Calculated properties

Compound & Symmetry & Functional & Proportion of Rashba-type spin texture at the CB edge calculated with HSE06 [%] & Proportion of conduction band edge spin polarization along one axis, HSE06 hybrid functional [%] & Overall proportion of CBM spin polarization along one axis from HSE06 [%] & Valley splitting at the valence band maximum (HSE06) [meV] & Difference between the minimum direct gap and the fundamental gap (HSE06+SOC) [eV] \\
\hline
ordered Sn$_{0.75}$Ge$_{0.25}$Te & R3m, rhombohedral & HSE06 with spin-orbit coupling & 100 & 50 & 50 & 0.000 & 0.00 \\